Task: estimate the G₀W₀@r²SCAN (with r²SCAN's spin-orbit coupling added) result for Ca2Y2Te5 (P-3m1, #164).
Answer: calculated least direct gap by G0W0 with spin-orbit coupling 2.82 eV and calculated excess of the least direct gap over the band gap by G0W0 with spin-orbit coupling 0.67 eV

Q: What does G₀W₀@r²SCAN (with r²SCAN's spin-orbit coupling added) give for RbKPbSnBr2Cl4 (P21/m)?
A: The calculated least direct gap by G0W0 with spin-orbit coupling is 4.55 eV and the calculated excess of the least direct gap over the band gap by G0W0 with spin-orbit coupling is 0.20 eV.

Q: What does G₀W₀@r²SCAN (with r²SCAN's spin-orbit coupling added) give for AsS7 (P1)?
A: The calculated least direct gap by G0W0 with spin-orbit coupling is 3.75 eV and the calculated excess of the least direct gap over the band gap by G0W0 with spin-orbit coupling is 0.18 eV.

Task: estimate the G₀W₀@r²SCAN (with r²SCAN's spin-orbit coupling added) result for Hg3WO5 (P3m1, #156).
Answer: calculated least direct gap by G0W0 with spin-orbit coupling 2.42 eV and calculated excess of the least direct gap over the band gap by G0W0 with spin-orbit coupling 0.12 eV

Task: estimate the G₀W₀@r²SCAN (with r²SCAN's spin-orbit coupling added) result for Hg9Zn11Se16S4 (I-4, #82).
Answer: calculated least direct gap by G0W0 with spin-orbit coupling 1.21 eV and calculated excess of the least direct gap over the band gap by G0W0 with spin-orbit coupling 0.00 eV

Q: What does G₀W₀@r²SCAN (with r²SCAN's spin-orbit coupling added) give for scheelite-type silver(I) perrhenate?
A: The calculated least direct gap by G0W0 with spin-orbit coupling is 3.90 eV and the calculated excess of the least direct gap over the band gap by G0W0 with spin-orbit coupling is 0.15 eV.

Q: What does G₀W₀@r²SCAN (with r²SCAN's spin-orbit coupling added) give for Sr4As2O (I4/mmm)?
A: The calculated least direct gap by G0W0 with spin-orbit coupling is 2.40 eV and the calculated excess of the least direct gap over the band gap by G0W0 with spin-orbit coupling is 0.06 eV.

Q: What does G₀W₀@r²SCAN (with r²SCAN's spin-orbit coupling added) give for NaTaSe2 (R3m, #160)?
A: The calculated least direct gap by G0W0 with spin-orbit coupling is 1.52 eV and the calculated excess of the least direct gap over the band gap by G0W0 with spin-orbit coupling is 0.59 eV.

Task: estimate the G₀W₀@r²SCAN (with r²SCAN's spin-orbit coupling added) result for SiTeS (P2_1/c, #14).
Answer: calculated least direct gap by G0W0 with spin-orbit coupling 2.88 eV and calculated excess of the least direct gap over the band gap by G0W0 with spin-orbit coupling 0.08 eV

Q: What does G₀W₀@r²SCAN (with r²SCAN's spin-orbit coupling added) give for Zn4GaAlAs2Se4 (C222, #21)?
A: The calculated least direct gap by G0W0 with spin-orbit coupling is 2.16 eV and the calculated excess of the least direct gap over the band gap by G0W0 with spin-orbit coupling is 0.00 eV.

Q: What does G₀W₀@r²SCAN give for AlF (aluminum(I) fluoride) (F-43m, #216)?
A: The calculated least direct gap by G0W0 with spin-orbit coupling is 0.77 eV and the calculated excess of the least direct gap over the band gap by G0W0 with spin-orbit coupling is 0.02 eV.

Task: estimate the G₀W₀@r²SCAN (with r²SCAN's spin-orbit coupling added) result for Cd3Te2Cl2 (Amm2).
Answer: calculated least direct gap by G0W0 with spin-orbit coupling 2.19 eV and calculated excess of the least direct gap over the band gap by G0W0 with spin-orbit coupling 0.02 eV